At the DFT-HSE06 level, cation-anion co-doped m-Hf₀.₅Zr₀.₅O₂ (P21/c), La on 12.5% of cation sites, F on 6.25% of anion sites (fully relaxed, single Hf₁₄Zr₁₄La₄O₆₀F₄ SQS) (remark: not checked against measurements) shows an ε∞ (mean) of 4.22.
According to ωB97M-V/SMD//B3LYP-D4, aqueous Hf-O scission with H₂O₂ as the etching species (no O-O cleavage, Hf(OH)F₂-OHf(OH)₃ cluster for HfO₂) (with 3 extra explicit water molecules and 1 M etchant, route where the new group first attaches to the metal) (remark: this method missed its lab check; includes the metal's uptake of water; the metal may hold too few waters; forms with a further bridge, which can be much lower, were left out) has a ΔE_elec of the reactant complex vs. separated reactants of -172.1 kJ/mol, an Eel(TS1, Hf-O formation) − Eel(separated reactants) of -161.2 kJ/mol, an Eel(INT1, bond intact, new non-water group on the metal) − Eel(separated reactants) of -180.5 kJ/mol, an electronic energy ΔE of the second TS (transfer of H) measured from the separated reactants of -175.2 kJ/mol, a ΔEel of INT2 vs. separated reactants (scissile bond intact, new non-aqua ligand on the metal) of -207.0 kJ/mol and an electronic energy of the third transition state (Hf–O bond breaking) with respect to the separated reactants of -136.6 kJ/mol.